Simulation summary

| crystal | space group | system | functional | remark | result |
|---|---|---|---|---|---|
| (112̄0)-oriented CoNi₂Si₄Ti₂ surface | P3m1 | film 3.8 angstroms in thickness | BEEF-vdW | - | work function φ 4.5 eV |
| Co₅MnPt₄ | P4/m | - | PET-OMat-S (machine-learned potential) | - | V/N 12 Å^3/atom |
| Co₃Zn | P6̄m2 | neutral Co monovacancy (next to 9 Co and 3 Zn), 36-site supercell | r2SCAN | - | density of states within about 0.4 eV of the Fermi energy 0.735 states/eV per atom; DOS spin polarization near E_F -61.63 %; M_tot per cell 45.94 μB; maximum site-projected spin moment 1.964 μB |
| AgCuHf₂ | P4mm | Ni-on-Ag substitution, sublattice concentration 1/8 | r2SCAN | - | substitution energy E_sub -0.3 eV |
| MgHgZn6S4Se4 | Fmm2 | - | PBEsol | - | polycrystalline longitudinal elastic wave velocity v_l 4.479 km/s; isotropic aggregate V_S 2.270 km/s; Debye temperature (elastic) 270.9 K |
| (110)-oriented CoNiTiZn surface | F4̄3m | film 10.2 angstroms in thickness | PBEsol | - | E_surf 2.1 J/m^2 |
| (101)-oriented AsScY surface | P4/nmm | film 7.2 angstroms in thickness | r2SCAN | - | work function φ 2.4 eV |
| ordered In₁.₅Al₂.₅N₃P | P3m1 | neutral In self-interstitial, 64-atom simulation cell, with respect to the elemental phases | r2SCAN | - | formation energy E_f 5.0 eV |
| Ag₂HfRb₂Te₄ | C222 | - | SCAN | - | calculated electronic band gap 1.7 eV |
| Ni9PbGe2 | P-3m1 | - | optPBE-vdW | doubtful: the average over energy may be far from the value at the Fermi level itself, and can even change the other way | density of states within about 0.4 eV of the Fermi energy 0.782 states/eV per atom |
| ZrTiVSe6 | Cm | - | PBEsol+DMFT | - | largest local d moment surviving at long times in the paramagnet 1.128 μB; largest instantaneous d-shell magnetic moment 2.028 μB; quasiparticle mass enhancement factor m*/m_b 1.810 |
| KInGe2O6 | C2/c | P substituting for O (site 2 of 3), 1 in 24 | MACE-MPA-0+D3(BJ) (machine-learned potential) | - | substitution energy E_sub 5.6 eV |
| (010)-oriented MnPtRh₃ surface | P2₁/m | film 7.6 angstroms in thickness | PBEsol | not the ground state | mean nearest-neighbour (NN) spacing 2.595 angstrom; geometric slab thickness excluding atomic radii 5.812 angstrom; shortest interatomic distance 2.556 angstrom |
| V4MoPt5 | P4/mmm | Au substituting for Pt (site 2 of 3), 10% Au | vdW-DF-cx | - | density of states within about 0.4 eV of the Fermi energy 0.852 states/eV per atom |
| Co₂GeMn | P4/mmm | - | PBEsol | - | DOS spin polarization near E_F 48.22 %; arithmetic mean of the Voigt and Reuss shear moduli 93.53 GPa; modulus of elasticity (Hill average) 245.9 GPa; elastic modulus C11 360.1 GPa; elastic modulus C12 107.3 GPa; elastic modulus C13 193.9 GPa |
| (100)-oriented InMgZr₂ surface | I4/mmm | film 6.5 angstroms in thickness | HSE06 | - | calculated electronic band gap 0.0 eV |